Calculated properties

ZrLa₂S₅ (space group No. 62), r²SCAN-relaxed geometry
functional: G₀W₀@r²SCAN
calculated Eg (direct): 2.26 eV

AlCaSiN₃ (space group No. 9), r²SCAN-relaxed geometry
functional: PBEsol-1/2
calculated Eg (direct): 5.68 eV
experiment: AlCaSiN3 (Cmc21): optical gap = 5.3 eV (powder, absorption edge, approximate, diffuse reflection)